DFT results

a free-standing (111) film of 5 cation layers cut from polar orthorhombic (Pca21) ZrO2, polar axis c, 1×2 cell, with 1 × (OH⁻ added on the positive face and H⁺ added on the negative face) per 92 Å² cell / one-shot HSE06 on r2SCAN+rVV10 orbitals and geometries (remark: not checked against measurements; sensitive to the arrangement of H; the k-mesh can miss a band edge) / ionisation potential at the positive polar surface 6.70 eV / ionisation energy at the polarisation's negative face 7.44 eV / χ (P⁺ surface) 2.00 eV / depth of the conduction band minimum below the vacuum level of the negative polar face 2.74 eV / calculated E_gap (counting any surface states) 4.70 eV
freestanding (010)-oriented monoclinic Hf0.5Zr0.5O2 (P21/c) thin film with a thickness of 6 cation layers, Hf planes alternating with Zr planes, HF coverage: 2 per 27 Å² cell on each face / r2SCAN+rVV10 (remark: not checked against measurements; sensitive to the arrangement of H; the k-mesh can miss a band edge) / IP (average of both sides) 7.66 eV / average electron affinity (EA) of the top and bottom surfaces 3.23 eV / calculated E_gap (counting any surface states) 4.44 eV
vacuum-separated HfO2 (100) slab containing 16 cation planes and constructed from the tetragonal structure (space group P42/nmc), clean slab, indexed to a 3.6 × 3.6 × 5.2 Å bulk cell / r2SCAN+rVV10 (remark: the same calculation in HSE06 missed its lab check; the k-mesh can miss a band edge) / bulk-referenced ionization potential (average of the two surfaces) 6.20 eV